DFT results

LAK gives Mg3La2YAg3 [Amm2] a computed band gap of 0.00 eV.